Calculated properties

According to r2SCAN+rVV10, In15.3Sn13.4Ga8.6O62.7 glass (remark: a learned potential made the glass) has a minimum thermal conductivity at 300 K (Cahill-Pohl model) of 0.95 W m-1 K-1, a high-temperature k_min from the Cahill model of 1.1 W m-1 K-1, a longitudinal sound speed c_L of 5.10 km/s and a shear sound velocity of 2.66 km/s.